Task: estimate the DFT-LDA result for Ba6 O2 Pb1 Sc1 (Fm3̄m).
Answer: average volume per atom 31.1 Å³/atom

Task: estimate the DFT (PBEsol) result for Pb1 Se3 Sn1 (C2).
Answer: average volume per atom 30.5 Å³/atom

Task: estimate the r2SCAN meta-GGA result for B1 Hf2 N4 Zr3 (C2/m).
Answer: average volume per atom 12.3 Å³/atom

Q: What does DFT (PBEsol) give for Mg1 Ru2 Sc1 Zr2 (I4mm)?
A: The average volume per atom is 18.3 Å³/atom.

Q: What does HSE06 hybrid DFT give for Ag3 Br6 Cl1 I2 (C2/m)?
A: The average volume per atom is 33.1 Å³/atom.

Task: estimate the SevenNet-0 (machine-learned potential) result for Ge2 Ni1 Sr1 Zn1 (F222).
Answer: average volume per atom 19.2 Å³/atom

Task: estimate the r2SCAN meta-GGA result for Ag1 Mg1 Rb1 Te2 (I4̄m2).
Answer: average volume per atom 32.3 Å³/atom

Task: estimate the DFT (PBEsol) result for C3 Lu4 (I4̄3d).
Answer: average volume per atom 15.2 Å³/atom

Q: What does HSE06 hybrid DFT give for As1 Co1 P1 (P2₁/c)?
A: The average volume per atom is 13.7 Å³/atom.

Task: estimate the r2SCAN meta-GGA result for Au1 In3 La3 Pt2 (P6̄2m).
Answer: average volume per atom 24.4 Å³/atom

Task: estimate the DFT (PBEsol) result for As3 Mo1 Nb1 (C2/m).
Answer: average volume per atom 17.8 Å³/atom

Task: estimate the r2SCAN meta-GGA result for FrTlCl3 (Fm-3m).
Answer: average volume per atom 35.2 Å³/atom

Q: What does PET-OMat-S+D3(BJ) (machine-learned potential) give for ordered Cs₀.₈₇₅Na₀.₁₂₅Te (Cm)?
A: The average volume per atom is 42.6 Å³/atom.

Task: estimate the rSCAN result for Cd2Ge2PAs3 (C2).
Answer: average volume per atom 24.6 Å³/atom

Task: estimate the r2SCAN meta-GGA result for Nb1 Ni2 (I4/mmm).
Answer: average volume per atom 13.0 Å³/atom

Task: estimate the DFT (PBEsol) result for Ge2 H6 K1 Rb1 (Pm).
Answer: average volume per atom 17.0 Å³/atom

Task: estimate the MACE-MPA-0 (machine-learned potential) result for V5InBC (Imm2).
Answer: average volume per atom 12.4 Å³/atom

Task: estimate the DFT (PBEsol) result for Cl6 Cs1 Pb1 Tl1 (P312).
Answer: average volume per atom 36.6 Å³/atom

Task: estimate the r²SCAN+D4 result for melilite-type Sr₂CuSi₂O₇.
Answer: average volume per atom 13.8 Å³/atom

Q: What does PBEsol0 give for Ca1 Ge2 O8 Pb3 (C2)?
A: The average volume per atom is 14.8 Å³/atom.

Task: estimate the PET-MAD-S 1.6 (machine-learned potential) result for K2Sn4SeS7 (P1).
Answer: average volume per atom 30.2 Å³/atom

Q: What does DFT (PBEsol) give for Al3 As2 P1 S3 Zn3 (Cm)?
A: The average volume per atom is 20.7 Å³/atom.

Q: What does r2SCAN meta-GGA give for ordered GaP₀.₄As₀.₆ (Imm2)?
A: The average volume per atom is 21.7 Å³/atom.

Q: What does DFT (PBEsol) give for Al1 Ga2 P2 Sb1 (Imm2)?
A: The average volume per atom is 22.8 Å³/atom.